Calculated properties

Task: estimate the DFT (r2SCAN) result for Cs2KMoBrCl5 (space group I4mm) (remark: doubtful).
Answer: effective mass of electrons 1.97 m_0